| crystal | symmetry | system | method | computed band gap E_g [eV] |
|---|---|---|---|---|
| monoclinic CsInS2 | C2/c | - | GW (G₀W₀@HSE06) | 4.40 |
| orthorhombic Mg3Hg2O5 | Immm | - | HSE06 | 0.76 |
| rhombohedral MgCaS2 | R-3m | - | HSE06 | 3.79 |
| Sr2AgAuO4 | C2/m | - | HSE06 | 2.78 |
| rhombohedral Be3Zn2Se5 | R3m | - | vdW-DF2 | 2.19 |
| monoclinic Mg2AsP3 | C2 | - | HSEsol+SOC | 1.76 |
| GaAl2P2As | P3m1 | +1% uniaxial strain along [11-20] | PBEsol | 1.21 |
| orthorhombic WRuAl2 | Cmcm | - | r²SCAN | 0.00 |